Simulation summary

With r2SCAN ΔSCF on r2SCAN+rVV10 geometries, we obtain for a surface Pd atom (bonded to 9 Pd, and to N of the adsorbate; 0.1 Å above the adsorbate-free surface's top heavy atom) beside intact adsorbed pyridine on bare Pd(111) slab (surface coverage 0.95 nm⁻²) (remark: its lab check passed, but had no case like this) a core-level Pd 3d5/2 binding energy (from the Fermi level, calibrated to one measured line) of 335.27 eV, a core-level Pd 3d5/2 binding-energy shift (relative to the substrate's own line) of 0.18 eV, an initial-state part of the Pd 3d5/2 shift (relative to the substrate's own line) of -0.01 eV and a final-state (screening) part of the Pd 3d5/2 shift (relative to the substrate's own line) of 0.19 eV.